{"formula": "amorphous InGaZnO4 cooled from the melt at 3 K/ps", "case": "O atom (bonded to 1 Ga and 2 Zn at 1.79 to 1.95 Å), quenched sample no. 4, free of defects", "xc": "DFT-r2SCAN", "remark": "such values missed their lab check; a learned potential made the glass", "¹⁷O quadrupolar coupling constant C_Q [MHz]": 3.44, "asymmetry η_Q of the quadrupole coupling tensor": 0.78}
{"formula": "amorphous In-Ga-Zn oxide (In:Ga:Zn = 2:1:2)", "case": "O atom (bonded to 2 In and 1 Zn; to 2 In and 2 Zn without the defect; 2.97 Å from the defect) at interstitial H (charge -1; as a hydroxyl; nearest metals Zn at 2.5 Å, In at 2.7 Å, Ga at 2.7 Å, Ga at 2.9 Å and Ga at 3.0 Å)", "xc": "DFT-r2SCAN", "remark": "such values missed their lab check; a learned potential made the glass; it may ionize in a larger cell; metals trap two of the electrons, and in HSE06 such forms are almost never as stable as charge +1; includes a lasting rearrangement of the glass", "¹⁷O quadrupolar coupling constant C_Q [MHz]": 4.17, "asymmetry η_Q of the quadrupole coupling tensor": 0.70}
{"formula": "amorphous In-Ga-Zn oxide (In:Ga:Zn = 1:3:6)", "case": "O atom (bonded to 1 Ga and 2 Zn; 2.66 Å from the defect) at interstitial H (charge -1; as a hydroxyl; nearest metals Zn at 2.5 Å, Ga at 2.5 Å, In at 2.6 Å, Zn at 2.6 Å and Zn at 2.9 Å)", "xc": "DFT-r2SCAN", "remark": "such values missed their lab check; a learned potential made the glass; metals trap two of the electrons, and in HSE06 such forms are almost never as stable as charge +1; includes a lasting rearrangement of the glass", "¹⁷O quadrupolar coupling constant C_Q [MHz]": 4.57, "asymmetry η_Q of the quadrupole coupling tensor": 0.11}
{"formula": "amorphous In-Ga-Zn oxide (In:Ga:Zn = 2:2:1)", "case": "O atom (bonded to 3 Ga at 1.87 to 1.95 Å), defect-free, quenched sample 7", "xc": "r²SCAN with semicore states", "remark": "such values missed their lab check; a learned potential made the glass", "¹⁷O quadrupolar coupling constant C_Q [MHz]": 6.48}
{"formula": "amorphous In-Ga-Zn-O (In:Ga:Zn = 10:1:1)", "case": "O atom (bonded to 3 In and 1 Ga; 3.24 Å from the defect) at interstitial H (charge -1; as H on metal; nearest metals In at 1.8 Å, In at 2.1 Å, In at 2.9 Å, In at 2.9 Å and In at 3.2 Å)", "xc": "LAK on r²SCAN geometries", "remark": "such values missed their lab check; a learned potential made the glass; usually not the lowest form at this charge", "¹⁷O quadrupolar coupling constant C_Q [MHz]": 1.92}
{"formula": "amorphous In-Ga-Zn oxide (In:Ga:Zn = 3:1:2)", "case": "O atom (bonded to 4 In; 3.18 Å from the defect) at an O vacancy holding one H (charge -1; as H on metal; the missing O was bonded to 3 In and 1 Zn; nearest metals Zn at 1.7 Å, In at 2.1 Å, In at 2.4 Å, In at 2.5 Å and In at 3.5 Å)", "xc": "LAK on r²SCAN geometries", "remark": "such values missed their lab check; a learned potential made the glass; it may ionize in a larger cell; metals trap two of the electrons, and in HSE06 such forms are almost never as stable as charge +1", "¹⁷O quadrupolar coupling constant C_Q [MHz]": 1.81}
{"formula": "amorphous In-Ga-Zn-O (In:Ga:Zn = 4:2:3)", "case": "O atom (bonded to 2 In and 1 Zn; 2.92 Å from the defect) at an O vacancy holding one H (charge +1; as H on metal; the missing O was bonded to 1 In, 1 Ga and 2 Zn; nearest metals Ga at 1.7 Å, Zn at 2.1 Å, In at 2.5 Å, Zn at 2.8 Å and Zn at 3.5 Å)", "xc": "DFT-r2SCAN", "remark": "such values missed their lab check; a learned potential made the glass", "¹⁷O quadrupolar coupling constant C_Q [MHz]": 4.71, "asymmetry η_Q of the quadrupole coupling tensor": 0.56}
{"formula": "amorphous In-Ga-Zn-O (In:Ga:Zn = 3:1:1)", "case": "O atom (bonded to 1 In, 1 Ga and 1 Zn; 2.85 Å from the defect) at an O vacancy holding two H (charge +2; as one H on metal and a hydroxyl; the missing O was bonded to 1 In and 3 Zn; nearest metals In at 2.0 Å, Zn at 2.1 Å, Zn at 2.3 Å, Zn at 2.8 Å and Zn at 3.1 Å)", "xc": "LAK on r²SCAN geometries", "remark": "such values missed their lab check; a learned potential made the glass", "¹⁷O quadrupolar coupling constant C_Q [MHz]": 3.92}
{"formula": "amorphous In-Ga-Zn-O (In:Ga:Zn = 5:1:3)", "case": "O atom (bonded to 2 In, 1 Ga and 1 Zn; 3.07 Å from the defect) at an O vacancy holding one H (charge -1; as H on metal; the missing O was bonded to 2 In, 1 Ga and 1 Zn; nearest metals In at 1.8 Å, In at 1.9 Å, In at 2.7 Å, In at 3.3 Å and Ga at 3.6 Å)", "xc": "LAK on r²SCAN geometries", "remark": "such values missed their lab check; a learned potential made the glass; it may ionize in a larger cell; metals trap two of the electrons, and in HSE06 such forms are almost never as stable as charge +1", "¹⁷O quadrupolar coupling constant C_Q [MHz]": -3.37}
{"formula": "amorphous In-Ga-Zn-O (In:Ga:Zn = 4:1:1)", "case": "O atom (bonded to 1 In, 1 Ga and 1 Zn at 1.84 to 2.15 Å), quenched sample no. 4, free of defects", "xc": "HSE06 on r²SCAN geometries", "remark": "such values missed their lab check; a learned potential made the glass", "¹⁷O quadrupolar coupling constant C_Q [MHz]": 6.44}
{"formula": "amorphous In-Ga oxide (In:Ga = 1:1)", "case": "O atom (bonded to 2 In and 1 Ga at 1.82 to 2.21 Å), defect-free, quenched sample 4", "xc": "DFT-r2SCAN", "remark": "such values missed their lab check; a learned potential made the glass", "¹⁷O quadrupolar coupling constant C_Q [MHz]": 3.90, "asymmetry η_Q of the quadrupole coupling tensor": 0.32}
{"formula": "amorphous In-Zn-O with In:Zn = 1:1", "case": "O atom (neighbours Zn at 1.93 Å (which has 4 O), Zn at 1.97 Å (3 O), In at 2.18 Å (5 O), In at 2.34 Å (5 O); 2.77 Å from the defect) at an O vacancy (charge 0; the missing O was bonded to 2 In and 1 Zn; nearest metals Zn at 1.7 Å, In at 1.7 Å, In at 2.1 Å, In at 3.2 Å and In at 3.4 Å)", "xc": "DFT-r2SCAN", "remark": "such values missed their lab check; a learned potential made the glass", "¹⁷O quadrupolar coupling constant C_Q [MHz]": 2.53, "asymmetry η_Q of the quadrupole coupling tensor": 0.45}